Computed values

GFN1-xTB (tight binding) run on Ge9 Si7 [Pm, No. 6], +2.4% biaxial (100) strain at constant perpendicular cell length finished: strain energy = 13.90 meV per atom, average in-plane normal stress (+ tensile, − compressive) = 3.722 GPa
PET-OMat-S (machine-learned potential) run on shandite Co3Sn2S2, (11-20) in-plane biaxial strain of -3% finished: strain energy = 18.52 meV per atom, average in-plane normal stress (+ tensile, − compressive) = -6.537 GPa